Calculated properties

| compound | symmetry | case | method | remark | result |
|---|---|---|---|---|---|
| a Si dangling bond (backed by three Si) near the interface of Al2O3 on Si(001) | - | 0.9 Å into the Si from interface 1, the upper (001) face of Si against Al2O3, total charge 0, reaction: Si• + HF → Si-F + H | DFT-r2SCAN | one path at one site in one model; not checked against measurements | reaction energy from separated reactants to separated products 0.60 eV |
| InAlP2 | P-4m2 | Mo on In's site | DFT-HSE06 | - | emission width at 300 K (electron capture at charge +1) 0.28 eV |
| a-GaZnO (Ga:Zn = 2:1) | - | O atom (bonded to 3 Ga and 1 Zn; to 2 Ga and 1 Zn without the defect; 2.79 Å from the defect) at an O vacancy holding one H (charge -1; as H on metal; the missing O was bonded to 3 Ga; nearest metals Ga at 1.2 Å, Ga at 1.8 Å, Ga at 2.8 Å, Ga at 2.9 Å and Zn at 3.5 Å) | DFT-r2SCAN | not checked against measurements; a learned potential made the glass; metals trap two of the electrons; without the cell's charged background, about 0.2 eV higher per unit of positive charge; with the core hole its sign may differ | initial-state O 1s binding-energy shift (relative to its element's mean in the defect-free film) -0.31 eV; initial-state O 1s binding-energy shift (relative to the same atom without the defect) 0.20 eV |
| the (10-15)[1-210] symmetric tilt grain boundary in hcp Ti | - | - | DFT-r2SCAN | not checked against measurements | work of cleaving the perfect crystal on the boundary's planes 4.28 J/m² |
| the reaction CH3OH* → CH3O* + H* on Mo(110) precovered with 12.5 CO per nm² | - | 1.12 nm² cell | optB88-vdW//rev-vdW-DF2 | not checked against measurements | reaction energy (each species adsorbed separately) -0.82 eV |
| a-InGaO (In:Ga = 1:5) | - | Ga atom (neighbours O at 1.86, 1.86 and 1.87 Å; H at 1.53 Å; nearest metal Ga at 2.94 Å; 1.53 Å from the defect) at an O vacancy holding one H (charge -1; as H on metal; the missing O was bonded to 3 Ga; nearest metals Ga at 1.8 Å, Ga at 1.8 Å, Ga at 2.0 Å, Ga at 3.3 Å and Ga at 3.6 Å) | DFT-r2SCAN | not checked against measurements; a learned potential made the glass; metals trap two of the electrons, and in HSE06 such forms are almost never as stable as charge +1; without the cell's charged background, about 0.2 eV higher per unit of positive charge; with the core hole its sign may differ | initial-state Ga 1s binding-energy shift (relative to its element's mean in the defect-free film) -0.34 eV; initial-state Ga 1s binding-energy shift (relative to the same atom without the defect) -0.24 eV |
| AlFI* → AlI* + F* on the Al-terminated NiAl(100) surface | - | - | harmonic transition-state theory on rev-vdW-DF2 | this method missed its lab check on barriers | log10 of the forward rate constant in s⁻¹ (200 °C) 9.4; log10 of the forward rate constant in s⁻¹ (300 °C) 10.0; log10 of the forward rate constant in s⁻¹ (400 °C) 10.3; log10 of the backward rate constant in s⁻¹ (300 °C, per site at unit coverages) 6.5 |
| V_O + 2H defect close to the β-Ga$_2$O$_3$($\bar{2}$01)/amorphous Al$_2$O$_3$ interface | - | depth in a-Al$_2$O$_3$ = 0.7 Å, relative to interface 2 | DFT-r2SCAN | one site in one model; a lower structure may be missing; not checked against measurements | binding energy (positive if bound) relative to 2 free H atoms (charge +2 before and after) 4.80 eV |
| Si–O bond cleavage by H2O in the aluminum silicate cluster Si(OH)$_3$-OAl(OH)$_2$(H$_2$O) in aqueous solution | - | extra explicit H2O: 3, medium: pure water, mechanism: associative | ωB97M-V/SMD//B3LYP-D4 | this method missed its lab check; the metal has fewer neighbors than in many solids, so may react far more easily than its film; the metal may hold too few waters; forms with a further bridge, which can be much lower, were left out | Gibbs energy barrier at 25 °C (largest rise from the reactants or any minimum reached first) 70.8 kJ/mol; log10 of the Eyring rate per bond in s⁻¹ (25 °C, in pure water) 0.4 |
| amorphous mixed oxide of indium, gallium and zinc in the atomic proportions 1:4:1 | - | Zn atom (bonded to 4 O; 2.41 Å from the defect) at interstitial H (charge -1; as a hydroxyl; nearest metals Ga at 2.4 Å, Zn at 2.4 Å, Ga at 2.5 Å, Ga at 2.5 Å and In at 2.8 Å) | LAK on r²SCAN geometries | such values missed their lab check; a learned potential made the glass; metals trap two of the electrons, and in HSE06 such forms are almost never as stable as charge +1; the sign means little, as η is near 1 | quadrupole coupling C_Q of ⁶⁷Zn -8.3 MHz |
| reaction Ti(N(CH3)2)2Cl2(g) + 1/2 [AlCl3]2(g) + 5/2 H2(g) → TiAl(s) + HN(CH3)2(g) + CH3NCH2(g) + 5 HCl(g) | - | - | ωB97M-V with measured sublimation enthalpies and rev-vdW-DF2's formation energy of the solid | this method missed its lab check | reaction enthalpy at 298 K 6.92 eV |
| gaseous ClO2 | - | name: chlorine dioxide | binary-encounter-Bethe (BEB) theory on G0W0 levels//ωB97X-D3(BJ) | not checked against measurements | electron-impact ionization rate coefficient (Maxwellian electrons, kT = 2 eV) 5.7e-17 m³/s; electron-impact ionization rate coefficient (Maxwellian electrons, kT = 3 eV) 6e-16 m³/s; electron-impact ionization rate coefficient (Maxwellian electrons, kT = 5 eV) 4.9e-15 m³/s; electron-impact ionization rate coefficient (Maxwellian electrons, kT = 10 eV) 3.1e-14 m³/s |
| zinc-blende GaSb | F-43m | Si on Sb's site next to a vacancy of Sb, charge 0, atom: Sb with 4 Ga at 2.61 to 2.68 Å, 4.4 Å from the defect | PBEsol ΔSCF on r²SCAN geometries | such values missed their lab check, which had only other elements; one k-point can split like atoms by about 0.3 eV | core-level Sb 3d binding-energy shift (relative to the perfect crystal) 0.09 eV |
| Si | - | complex of a substitutional zinc dopant and a substitutional arsenic dopant, net magnetization 1 μB (q = 0), 0 μB (q = -1) | DFT-r2SCAN | less sure for a partly filled level; depends on the cell's size; such values missed their lab check | relaxation energy (charge 0, from the geometry of charge -1) 0.03 eV; Huang Rhys factor (charge 0, from the geometry of charge -1) 1.2; effective phonon energy (charge 0, along the 0/-1 configuration coordinate) 26 meV; relaxation energy (charge -1, from the geometry of charge 0) 0.04 eV; Huang Rhys factor (charge -1, from the geometry of charge 0) 1.4; effective phonon energy (charge -1, along the 0/-1 configuration coordinate) 29 meV |
| bixbyite Y$_2$O$_3$(111) fluorinated to 9.3 F nm⁻² | - | etch step *YF3 + *O + HF(g) + HF(g) → *YF3-F + *O-H + HF(g) (HF splitting its H-F bond over YF3 and O, with a second HF as the proton's relay), simulation cell of 1.94 nm² | transition-state theory on RPBE//r²SCAN+rVV10 | not checked against measurements; the products lie above the transition state; the surface has many forms, and lower ones may exist | log10 of the rate constant of crossing the barrier in s⁻¹ (from the adsorbed state, 25 °C) -8.0; log10 of the rate constant of crossing the barrier in s⁻¹ (from the adsorbed state, 250 °C) 1.1; log10 of the rate constant of crossing the barrier in s⁻¹ (from the adsorbed state, 600 °C) 6.0 |
| reaction RhCp(CO)2* → RhCp(CO)* + CO* on Rh(211) precovered with 11.2 H per nm² | - | in-plane cell area 1.78 nm² | r²SCAN+rVV10//rev-vdW-DF2 | the same calculation in rev-vdW-DF2 missed its lab check on clean surfaces' barriers; an adsorbate's ring lies on the surface, and has nearly left its metal; the slab's lower magnetic state isn't used | activation barrier from the adsorbed reactant 0.14 eV |
| splitting of surface-bound N$_2$H$_4$ into 2 surface-bound NH$_2$ fragments on iridium(111) with a pre-existing chlorine coverage of 7.8 atoms per nm² | - | in-plane cell area 1.03 nm² | optB88-vdW//rev-vdW-DF2 | not checked against measurements; the layer rearranges into a higher form than its reference, and a lower one may exist; the search may have missed a lower arrangement of the layer | reaction energy (each species adsorbed separately) 0.34 eV |
| (110) ZnF$_2$ surface | - | ligand transfer F* + SiHCl(CH3)2 → H* + SiFCl(CH3)2, which hands H to a top Zn atom (originally bonded to 5 F), surface area of 1.65 nm² per cell | r²SCAN+rVV10 | - | length of the new H-Zn bond in the product 1.77 Å |
| bare Al(111) | - | C atom (in C5H5Ru; bonded to H, 2 C and Ru; one of 5 alike) of the adsorbed product of the step RuCp2 → Ru(C5H5)* + C5H5*, coverage 0.91 per nm² | PBEsol ΔSCF on r²SCAN+rVV10 geometries | its lab check passed, but had no case like this; the product may have lower forms | core-level C 1s binding energy (from the Fermi level, calibrated to one measured line) 284.76 eV |
| SiBr$_2$CH$_3$ adsorbed on silicon-terminated ZrSi$_2$(021) (lattice axes c < a < b) | - | - | RPBE//rev-vdW-DF2 | the same calculation in rev-vdW-DF2 missed its lab check | formation energy (against CH4(g), SiH4(g), HBr(g) and H2(g)) -1.43 eV |
| [Pt(C$_2$H$_3$O$_2$)(OH)(H$_2$O)$_2$] in aqueous solution | - | square planar, singlet, ligand bound by 1 carboxyl O; ligand, in any protonation state: acetate | ωB97M-V/SMD//B3LYP-D4 with no outer waters | - | intrinsic atomic orbital charge on Pt 0.88 e; intrinsic atomic orbital charge on the acetate ligand -0.60 e; mean intrinsic atomic orbital charge per water ligand 0.17 e; intrinsic atomic orbital charge on the hydroxide ligand -0.62 e; intrinsic atomic orbital charge on the most positive H 0.451 e |
| CuI | F$\bar{4}$3m, #216 | [111] tensile deformation with full transverse and shear relaxation | RPBE | the same calculation in r2SCAN missed its lab check; the functionals may not fail in the same way | ideal tensile strength (first peak of the true stress) 3.27 GPa |
| gas-phase ion-pair formation e⁻ + BCl2(iPr-amd) → BCl2⁻ + iPr-amd⁺ (rearranged) + e⁻ | - | iPr-amd: N,N'-diisopropylacetamidinato | B2GP-PLYP-D3(BJ)//ωB97X-D3(BJ) | not checked against measurements | thermochemical threshold energy at 0 K 9.64 eV |
| nitrogen atom adsorbed on Al/Co-terminated CoAl (110) with a prior N coverage of 4.4 per nm² | - | in-plane cell area 0.91 nm² | RPBE//rev-vdW-DF2 | the same calculation in rev-vdW-DF2 missed its lab check on clean surfaces; the program warned about an electronic state; the layer rearranges into a higher form than its reference, and a lower one may exist | formation energy (against NH3(g) and H2(g)) 1.26 eV; change in adsorption energy from the clean surface (positive if weaker) 0.65 eV |